Calculated properties

With DFT-r2SCAN, we obtain for FeGeTi (Ima2) (no spin) a density of 7.29 g/cm^3, a cohesive energy of 4.80 eV/atom and a DOS(EF) of 0.386 per eV per atom.
With DFT-r2SCAN, we obtain for Al4O11Y4 (P1) a density of 5.23 g/cm^3, an E_compound − E_competing phases of 82 meV per atom and a cohesive energy of 6.72 eV/atom.
Calculations on CaAl2O4 (C2221) with DFT-r2SCAN yield a density of 2.89 g/cm^3, an E_compound − E_competing phases of 90 meV per atom and a cohesive energy of 6.18 eV/atom. In the lab, CaAl2O4 (P21/c) shows a density of 2.98 g/cm³.
Calculations on BiMgVO5 (P21/c) with r2SCAN+U yield a density of 5.43 g/cm^3 and an E_compound − E_competing phases of -19 meV per atom. When it is measured, the density is 5.455 g/cm³ (powder, calculated from X-ray cell, X-ray diffraction).
With DFT-r2SCAN, we obtain for ordered Hg0.25Zn0.75Te (I-42m) a density of 6.25 g/cm^3, an E_compound − E_competing phases of 6 meV per atom and a cohesive energy of 2.21 eV/atom.
Calculations on H4Na2O7Te2 (P-1) with r2SCAN+rVV10 yield a density of 3.71 g/cm^3, an E_compound − E_competing phases of -6 meV per atom and a cohesive energy of 3.77 eV/atom.
Calculations on germanium ditelluride (Ibam) with rev-vdW-DF2 yield a density of 5.52 g/cm^3, an E_compound − E_competing phases of 129 meV per atom and a DOS(EF) of 0.35 per eV per atom.
Calculations on Cu3NaO12Ti4 (Im-3) with DFT-r2SCAN yield a density of 4.98 g/cm^3, an E_compound − E_competing phases of 18 meV per atom and a cohesive energy of 5.65 eV/atom.